Calculated properties

According to DFT-r2SCAN, Hf$_3$TaO$_7$N (P1) has a cell volume per atom of 11.4 Å3/atom.